Computed values

MgO (space group Fm-3m), N_O-V_O pair, charge +2, spin 1/2, about C2 symmetry, nucleus: O with 6 Mg at 2.06 to 2.18 Å, 2.89 Å from the atom with the most spin, mean of 2 alike
functional: HSE06
¹⁷O principal hyperfine coupling constant (smallest in magnitude): -0.74 MHz
oxygen-17 hyperfine interaction tensor eigenvalue with the middle absolute value: -0.87 MHz
largest-magnitude principal value of the ¹⁷O hyperfine tensor: -14.4 MHz
core spin-polarisation contribution to A_iso(¹⁷O): 3.49 MHz

bixbyite In2O3 (space group Ia-3), N on O's site next to Zn on In's site, charge +1, spin 1/2, on the In site with 6 O at a mean 2.19 Å, about C1 symmetry, nucleus: O with 1 N at 1.37 Å, 1 Zn at 2.15 Å and 1 In at 2.49 Å, 1.37 Å from the atom with the most spin
functional: HSE06
¹⁷O principal hyperfine coupling constant (smallest in magnitude): 13.0 MHz
oxygen-17 hyperfine interaction tensor eigenvalue with the middle absolute value: 16.8 MHz
largest-magnitude principal value of the ¹⁷O hyperfine tensor: -118 MHz
core spin-polarisation contribution to A_iso(¹⁷O): 36.4 MHz

HfSiO4 (space group I41/amd), Al_Si-B_Si pair, charge -1, spin 1/2, about Cs symmetry, nucleus: O with 1 B at 1.62 Å and 2 Hf at 2.31 to 2.36 Å, with the most spin
functional: HSE06
¹⁷O principal hyperfine coupling constant (smallest in magnitude): 72.9 MHz
oxygen-17 hyperfine interaction tensor eigenvalue with the middle absolute value: 73.6 MHz
largest-magnitude principal value of the ¹⁷O hyperfine tensor: -307 MHz
core spin-polarisation contribution to A_iso(¹⁷O): 108 MHz

β-Ga2O3, C_i, charge +1, spin 1/2, about C1 symmetry, nucleus: O with 1 C at 1.34 Å and 2 Ga at 1.93 to 2.05 Å, 1.34 Å from the atom with the most spin
functional: HSE06
remark: this charge is never the stable one
¹⁷O principal hyperfine coupling constant (smallest in magnitude): 7.91 MHz
oxygen-17 hyperfine interaction tensor eigenvalue with the middle absolute value: 9.59 MHz
largest-magnitude principal value of the ¹⁷O hyperfine tensor: -34.1 MHz
core spin-polarisation contribution to A_iso(¹⁷O): 9.29 MHz

wurtzite ZnO, Ir_Zn, charge +2, spin 1/2, about Cs symmetry, nucleus: O with 4 Zn at 1.94 to 1.98 Å, 5.05 Å from the atom with the most spin, mean of 2 alike
functional: HSE06
remark: sensitive to the k-mesh; rough, as it's sensitive to the k-mesh
¹⁷O principal hyperfine coupling constant (smallest in magnitude): -1.82 MHz
oxygen-17 hyperfine interaction tensor eigenvalue with the middle absolute value: -1.86 MHz
largest-magnitude principal value of the ¹⁷O hyperfine tensor: -4.49 MHz
core spin-polarisation contribution to A_iso(¹⁷O): 0.66 MHz

monoclinic ZrO2, C_O-C_O pair, charge -1, spin 1/2, on the O site with 4 Zr at a mean 2.21 Å and the O site with 3 Zr at a mean 2.09 Å, about C1 symmetry, nucleus: O with 3 Zr at 2.06 to 2.13 Å, 4.9 Å from the atom with the most spin
functional: HSE06
remark: this charge is never the stable one
¹⁷O principal hyperfine coupling constant (smallest in magnitude): -5.42 MHz
oxygen-17 hyperfine interaction tensor eigenvalue with the middle absolute value: -5.50 MHz
largest-magnitude principal value of the ¹⁷O hyperfine tensor: -7.83 MHz
core spin-polarisation contribution to A_iso(¹⁷O): 0.40 MHz

monoclinic HfO2, Ca_Hf-N_O pair, charge +2, spin 1/2, on the O site with 3 Hf at a mean 2.08 Å, about C1 symmetry, nucleus: O with 1 N at 1.36 Å, 2 Hf at 2.12 to 2.40 Å and 1 Ca at 2.29 Å, 1.36 Å from the atom with the most spin
functional: HSE06
¹⁷O principal hyperfine coupling constant (smallest in magnitude): 7.60 MHz
oxygen-17 hyperfine interaction tensor eigenvalue with the middle absolute value: 10.4 MHz
largest-magnitude principal value of the ¹⁷O hyperfine tensor: -59.2 MHz
core spin-polarisation contribution to A_iso(¹⁷O): 16.6 MHz

diamond cubic Si (space group Fd-3m), Te_Si-O_i pair, charge +1, spin 1/2, about Cs symmetry, nucleus: O with 2 Si at 1.60 to 1.63 Å, part of the defect, 4.02 Å from the atom with the most spin
functional: HSE06
remark: probably depends on the cell's size
¹⁷O principal hyperfine coupling constant (smallest in magnitude): 0.53 MHz
oxygen-17 hyperfine interaction tensor eigenvalue with the middle absolute value: 0.54 MHz
largest-magnitude principal value of the ¹⁷O hyperfine tensor: -1.16 MHz
core spin-polarisation contribution to A_iso(¹⁷O): 0.41 MHz

α-Al2O3 (space group R-3c), F_O-Ge_Al pair, charge +1, spin 1/2, about C1 symmetry, nucleus: O with 3 Al at 1.86 to 1.96 Å and 1 Ge at 1.91 Å, 1.91 Å from the atom with the most spin
functional: HSE06
remark: this charge is never the stable one
¹⁷O principal hyperfine coupling constant (smallest in magnitude): -85.4 MHz
oxygen-17 hyperfine interaction tensor eigenvalue with the middle absolute value: -85.6 MHz
largest-magnitude principal value of the ¹⁷O hyperfine tensor: -145 MHz
core spin-polarisation contribution to A_iso(¹⁷O): 14.9 MHz

hexagonal GeO2, F_O-Hf_Ge pair, charge 0, spin 1/2, about C1 symmetry, nucleus: O with 2 Ge at 1.74 to 1.75 Å, 1.75 Å from the atom with the most spin
functional: HSE06
remark: this charge is never the stable one
¹⁷O principal hyperfine coupling constant (smallest in magnitude): -18.5 MHz
oxygen-17 hyperfine interaction tensor eigenvalue with the middle absolute value: -19.4 MHz
largest-magnitude principal value of the ¹⁷O hyperfine tensor: -62.0 MHz
core spin-polarisation contribution to A_iso(¹⁷O): 11.3 MHz

hexagonal La2O3, Al_La-Al_La pair, charge +1, spin 1/2, about C1 symmetry, nucleus: O with 5 La at 2.74 to 2.81 Å and 6 O at 2.96 to 3.14 Å, with the most spin
functional: HSE06
¹⁷O principal hyperfine coupling constant (smallest in magnitude): 86.4 MHz
oxygen-17 hyperfine interaction tensor eigenvalue with the middle absolute value: 87.0 MHz
largest-magnitude principal value of the ¹⁷O hyperfine tensor: -293 MHz
core spin-polarisation contribution to A_iso(¹⁷O): 109 MHz

ZrSiO4 (space group I41/amd), La on Zr's site next to La on Zr's site, charge +2, spin 2, about C2 symmetry, nucleus: O with 1 Si at 1.67 Å and 2 Zr at 2.24 to 2.32 Å, 5.67 Å from the atom with the most spin, mean of 2 alike
functional: HSE06
remark: the defect's images may have set the spin's place
¹⁷O principal hyperfine coupling constant (smallest in magnitude): 1.85 MHz
oxygen-17 hyperfine interaction tensor eigenvalue with the middle absolute value: 2.29 MHz
largest-magnitude principal value of the ¹⁷O hyperfine tensor: -48.1 MHz
core spin-polarisation contribution to A_iso(¹⁷O): 14.2 MHz

cubic Y2O3 (space group Ia-3), Al on Y's site next to Ca on Y's site, charge 0, spin 1/2, on the Y site with 6 O at a mean 2.28 Å and the Y site with 6 O at a mean 2.28 Å, about C1 symmetry, nucleus: O with 4 Y at 2.23 to 2.35 Å, 2.81 Å from the atom with the most spin
functional: HSE06
remark: a lower, rearranged state exists
¹⁷O principal hyperfine coupling constant (smallest in magnitude): -2.36 MHz
oxygen-17 hyperfine interaction tensor eigenvalue with the middle absolute value: -2.50 MHz
largest-magnitude principal value of the ¹⁷O hyperfine tensor: -26.1 MHz
core spin-polarisation contribution to A_iso(¹⁷O): 6.55 MHz

HfZrO4 (space group Pc), Al_Zr-Ta_Hf pair, polar orthorhombic phase, Hf and Zr in alternate (001) planes, charge -1, spin 1/2, about C1 symmetry, nucleus: O with 1 Ta at 2.01 Å, 1 Zr at 2.14 Å and 1 Hf at 2.16 Å, 2.01 Å from the atom with the most spin
functional: HSE06
¹⁷O principal hyperfine coupling constant (smallest in magnitude): -1.98 MHz
oxygen-17 hyperfine interaction tensor eigenvalue with the middle absolute value: 5.17 MHz
largest-magnitude principal value of the ¹⁷O hyperfine tensor: 7.60 MHz
core spin-polarisation contribution to A_iso(¹⁷O): 0.20 MHz

anatase TiO2 (space group I41/amd), Mn on Ti's site, charge -2, spin 5/2, about D2d symmetry, nucleus: O with 2 Ti at 1.86 to 1.87 Å and 1 Mn at 2.19 Å, 2.19 Å from the atom with the most spin, mean of 2 alike
functional: HSE06
¹⁷O principal hyperfine coupling constant (smallest in magnitude): -6.10 MHz
oxygen-17 hyperfine interaction tensor eigenvalue with the middle absolute value: -6.76 MHz
largest-magnitude principal value of the ¹⁷O hyperfine tensor: -10.0 MHz
core spin-polarisation contribution to A_iso(¹⁷O): 0.84 MHz